First-principles data

[PBEsol] high-temperature tetragonal NbPO5, Zr_Nb, 1-in-4 replacement: a-axis length = 6.500 angstrom, lattice constant c = 4.064 angstrom, mean dopant–neighbour distance over the 5 closest atoms = 2.036 angstrom, per-atom volume change ΔV/V_0 = 1.837 %
[LDA] WMoS2Te2 (P3m1), Nb substituting for W, 1 in 4 (remark: doubtful: it includes the strain energy of another functional's geometry): substitutional energy = -1.4 eV
[PBEsol] CsGaSe3 (P21/c), (010) slab, 6.4 Å thick: CBM depth below vacuum = 2.3 eV
[PBEsol] CoNi3Si4 (Pm), Al_Co, +2% biaxial strain in the (100) plane (indexed on the ordered cell), 1 in 4: substitutional energy = 2.1 eV
[rev-vdW-DF2] Ge2SbGaTe5 (P3m1), Br_Te (next to 6 Ge), with 5% bromine (remark: doubtful: the average over energy may be far from the value at the Fermi level itself, and can even change the other way): density of states N(E) averaged over approximately E_F ± 0.4 eV = 0.326 states/eV per atom
[LDA] MoSi2-type Cr2Al, (110) slab, 4.1 Å thick (remark: doubtful: it includes the strain energy of another functional's geometry): surface energy σ = 2.5 J m⁻²
[PBEsol] CoNiSi2 (Pmm2), (110) slab, 8.6 Å thick: work function φ = 5.0 eV
[PBE] TaC (P63/mmc), neutral C vacancy, 32-atom cell: mean outward NN displacement Δr around the defect = -0.012 angstrom, maximum atomic displacement in the host lattice = 0.102 angstrom
[PBEsol] Li3N (P6/mmm): calculated bandgap = 1.1 eV; vs observed: band gap 2.2 eV (300 K)
[mBJ] SnGe2Si3N8 (C2), In_Si (site 2 of 2), 1-in-6 replacement: net magnetic moment of the simulation cell (spin only) = 1 μB, maximum atom-resolved spin moment = 0.501 μB
[LDA] SnBiSbTe4 (R3m): bulk modulus B = 43 GPa
[PBE] NaYBi (I4/mmm), (100) slab, 9.0 Å thick: work function φ = 3.1 eV